Computed values

| compound | symmetry | system | theory | result |
|---|---|---|---|---|
| Zn2AsBr | P2 | -1.6% biaxial strain in the (001) plane | HSE06@PBE | theoretical electronic band gap 0.94 eV |
| CrFe3 | C2/m | - | PBE | density ρ 8.273 g cm⁻³; average distance from each atom to its closest neighbor 2.432 Å; unit-cell parameter a 4.430 Å; length of lattice vector b 2.432 Å; c lattice constant 8.252 Å; angle β between the conventional lattice vectors a and c 97.58 ° |
| Cl3CsCu2 | Cmcm | +1.6% (001) biaxial strain, out-of-plane dimension fixed | r2SCAN | strain energy per atom 0.686 meV atom⁻¹; direction-averaged in-plane stress σ_ip (positive for tension) 0.413 GPa |
| sodium indate | R-3m | +2.4% biaxial strain parallel to (0001) | PBEsol | strain energy per atom 11.04 meV atom⁻¹; direction-averaged in-plane stress σ_ip (positive for tension) 5.950 GPa |
| CHf2N2Zr | Imm2 | +2% biaxial strain parallel to (001) | LDA | mean atomic volume 11.9 Å^3/atom |
| ordered PtGe0.25Si0.75 | Pm | - | PET-OMAD-S (machine-learned potential) | ΔE_f -0.68 eV per atom |
| B2 RuTa | Pm-3m | - | LDA | electronic density of states near the Fermi level (within about 0.2 eV) 1.498 states/eV per atom; Fermi velocity averaged over the Fermi surface 3.609 10⁵ m/s |
| ordered Cd0.25Zn0.75S | P3m1 | - | PBEsol | unit-cell parameter a 3.859 Å; c lattice constant 12.76 Å; density ρ 4.408 g cm⁻³; average distance from each atom to its closest neighbor 2.341 Å |